{"formula": "GeAs2Te4", "sg": "R-3m", "case": "interstitial As", "xc": "the study of a defect in DD-RSH-CAM (in r²SCAN+rVV10's lattice)", "defect's deepest level by DD-RSH-CAM, from the nearer band edge [eV]": 0.08}
{"formula": "CdMg2Se3", "sg": "Cmc21", "xc": "DD-RSH-CAM with spin-orbit coupling", "calculated excess of the least direct gap over the band gap by DD-RSH-CAM [eV]": 0.00}
{"formula": "Sc3Si(101) surface", "sg": "P42/n", "xc": "r2SCAN", "surface energy [J/m2]": 1.3}
{"formula": "Mg4Bi2O9", "sg": "P-3c1", "xc": "r2SCAN", "shear modulus [GPa]": 77, "Young's modulus [GPa]": 195}